Calculated properties

compound & space group & system & method & theoretical energy band gap [eV] & observed \\
\hline
B2PSb (11-20) surface & #156 & 5.2 Å thin film & HSE03 & 0.00 & - \\
AlB3N4 & #215 & - & PW91 & 3.69 & - \\
O6PbSr2Zr & #225 & - & HSE06@PBE & 4.44 & - \\
Ga6P5As & C2 & (100) surface, 17.6 Å film & GGA-PBE & 1.06 & - \\
wurtzite CdO (10-10) surface & - & 15.7 Å thin film & HSE & 1.18 & bulk CdO (phase not stated): band gap = 0.84 eV (low-temperature data where available) \\
alpha-quartz O2Si (0001) surface & #152 & 5.5 Å thin film & HSE06@PBE & 5.32 & bulk O2Si (quartz, P3121): band gap = 9.0 eV (approximate) \\
SbSe4Ta & #8 & 2D slab, 1 monolayer & PBE+D3(BJ) & 0.00 & - \\
HfSnTe4 & - & sheet & r²SCAN & 0.00 & - \\
MgAl & R-3m & - & GGA-PBEsol & 0.00 & MgAl (phase not stated): band gap = 0 eV (metallic, no gap) \\
CoNiPt6Si8 & #8 & - & r²SCAN & 0.00 & - \\
WMoVS6 & Cm & sheet, 2 layers & rev-vdW-DF2 & 0.00 & - \\
Na3S4Sb (001) surface & #217 & 10.7 Å thin film & HSE06@PBE & 3.16 & - \\
CdH4I6O2Rb2Zn & #1 & - & HSE06@PBE & 3.74 & - \\
Co2Rh & #71 & - & GGA-PBE & 0.00 & - \\
AlInN2 (110) surface & #122 & 5.0 Å thin film & GGA-PBEsol & 0.72 & Al0.5In0.5N (alloy, wurtzite, P63mc): optical gap = 2.56 eV (film, sputtered on sapphire, degenerate n-type 10^20-10^21 cm-3, Burstein-Moss shifted) \\
Lu2Se3 & Immm & (010) surface, 11.0 Å film & PBE0@PBE & 3.16 & - \\